Calculated properties

| compound | space group | theory | density of states N(E) averaged over approximately EF ± 0.4 eV [states/eV per atom] |
|---|---|---|---|
| SrGa6 | #123 | LDA | 0.306 |